Formula, Case, Functional, Remark, Solution energy relative to an isolated Pt atom [eV]
one excess Pt atom in hydrogenated a-SiN at 20 at.% H, "total charge +4, EF halfway between the band edges, sample mean over cells with the metal at each cell's lowest-energy site", HSE06 on r2SCAN geometries, not checked against measurements; the glass is a bond-switching model; charge or spin leaves the guest in some cells; the guest binds to a flaw of the glass in some cells, 3.34